First-principles data

[r2SCAN meta-GGA] NbC in No. 225, fluorine interstitial, F takes a site of C and pushes that atom out, under 1 bar each of HF and H2, if no compound forms (remark: not checked against measurements; the defect's cell may have distorted, which slightly raises its energy): log₁₀ solubility of F (F/host atomic ratio) at 100 °C = -57.6, log₁₀ solubility of F (F/host atomic ratio) at 400 °C = -33.3, log₁₀ solubility of F (F/host atomic ratio) at 800 °C = -21.9
[RPBE on rescaled r2SCAN geometries] TaB2 in P6/mmm, interstitial F, under 1 bar of F2, if no compound forms (remark: not checked against measurements; the real crystal is probably full of vacancies, unlike this ideal one): log₁₀ solubility of F (F/host atomic ratio) at 100 °C = -54.9, log₁₀ solubility of F (F/host atomic ratio) at 400 °C = -32.5, log₁₀ solubility of F (F/host atomic ratio) at 800 °C = -22.0